First-principles data

r2SCAN on r2SCAN+rVV10 geometries run on bare monoclinic HfO2(001), intact adsorbed SiMe3(NMe2), coverage 0.95 per nm² (remark: the surface is metastable, as it has a lower form; a bond of the surface opens) finished: change in the vacuum energy level from the adsorbate-free to the adsorbate-covered surface = -1.16 eV